Simulation summary

Task: estimate the PBEsol result for ellisite (Tl3AsS3).
Answer: calculated E_gap 0.71 eV